First-principles data

With rigid-ion Morse (force field), we obtain for ordered Ba0.2Sr0.4Ca0.4O (space group C2/m) a volume of 16.2 Å³ per atom.
With PET-OMat-S (machine-learned potential), we obtain for LiCu2SbS4 (space group I-4) a lowest optical phonon at the zone centre (negative if imaginary) of 72.72 cm⁻¹.
With r2SCAN, we obtain for Sr3InO (space group Pm-3m) a formation energy of -1.46 eV per atom.
With PBEsol, we obtain for SbCoF6 (space group R-3) a volume of 15.4 Å³ per atom.
With PBEsol, we obtain for Ca4BiSe2I (space group I4/mmm) a lowest optical phonon at the zone centre (negative if imaginary) of 54.91 cm⁻¹.
Calculations on Na2RuCl6 (space group R-3) with PBEsol yield a largest spin moment on one atom of 1.481 μB.
With r2SCAN, we obtain for MgPtZn (space group Pm) a formation energy of -0.58 eV per atom.
Calculations on Ga2Al2As3Sb (space group C2) with LDA yield a theoretical smallest direct gap of 0.845 eV.